PET-MAD-S 1.6 (machine-learned potential) predicts that CsZn4Bi3 (space group P4/mmm, tetragonal) has a mean atomic volume of 29.7 Å3/atom.
PET-OMAD-S (machine-learned potential) gives IrRhAgGa (space group F-43m, cubic) a mean atomic volume of 14.4 Å3/atom.
GGA-PBEsol predicts that SrIn5 (space group P6/mmm, hexagonal) (shear strain of +3.38% between the [11-20] and [0001] directions) (remark: without LO-TO splitting) has a highest optical phonon frequency at Γ of 132 1/cm.
HSE predicts that TiNbAl4 (space group F-43m, cubic) (remark: without LO-TO splitting) has a highest optical phonon frequency at Γ of 568 1/cm.